With rev-vdW-DF2, we obtain for substitutional In at a lattice site 0.7 Å below the stepped Mo(321) surface (remark: run without spin, though it may be magnetic) a height of In relative to the top atomic plane of the clean surface of -0.04 Å, an In offset from the lattice site of 0.73 Å, a nearest-neighbor In–Mo distance of 2.84 Å, a QTAIM charge of In of -0.03 e and a maximum displacement of the host atoms of 0.13 Å. With rev-vdW-DF2, we obtain for In in place of one Pd atom 4.5 Å below the Pd(111) surface a height of In relative to the top atomic plane of the clean surface of -4.48 Å, an In offset from the lattice site of 0.03 Å, a nearest-neighbor In–Pd distance of 2.77 Å, a QTAIM charge of In of 0.83 e and a maximum displacement of the host atoms of 0.07 Å.